Task: estimate the HSE06+D3 result for Sc₈Se₆Te₃S₃ in P2/m, monoclinic.
Answer: energy of mixing from Sc4Se3Te3 and Sc4Se3S3 in the R-3m structure 19.89 meV/atom